First-principles data

* In3Pt2Sc3 (#189): r2SCAN+rVV10 ΔEf -0.96 eV atom⁻¹
* orthorhombic CaTiO3 (Pnma), (100) surface: DFT (r2SCAN) specific surface energy 1.13 J m-2
* RuMn2Ge5 (#118): DFT (r2SCAN) total magnetic moment per atom 0.08 Bohr magnetons per atom
* Ga2Ti6N (#123): DFT (r2SCAN) K0 142 GPa
* (1 1 2) BiNi2Nd5 surface (#140): DFT (r2SCAN) WF 2.64 eV
* Al4V2O9 (P-3c1): r2SCAN+U OH* binding free energy ΔG_OH -0.34 eV, OER overpotential 1.48 V, free energy change from *OH to *O 0.16 eV
* (1 0 -1) In7FeMg8F40 surface (#5): DFT (r2SCAN) specific surface energy 0.87 J m-2
* SnHgCu2Se4 (#82), face: (0 0 1): r2SCAN+rVV10 proportion of the equilibrium crystal habit covered by {001} faces 7 %